Calculated properties

cubic AgBaIrH₆ in F-43m; PBEsol+D3(BJ)-ATM; electron effective mass m* 0.60 m₀
Mg2Cd3SSe4 in R3m; vdW-DF2; electron effective mass m* 0.09 m₀
hexagonal ScSeF in P6₃/mmc; DFT-r2SCAN; electron effective mass m* 0.41 m₀
LuSi2NbO8 in I-4m2; DFT (LDA); electron effective mass m* 1.97 m₀
MgCdZnTe3 in Imm2; DFT-PBEsol; electron effective mass m* 0.10 m₀
LiAlS2 in P-4m2; DFT (LDA); electron effective mass m* 0.46 m₀
rhombohedral FrLuSe₂ in R-3m; r²SCAN+SOC; electron effective mass m* 0.43 m₀
cubic Ti₄Ni₃PtGe₄ in P-43m; DFT-PBEsol; electron effective mass m* 0.77 m₀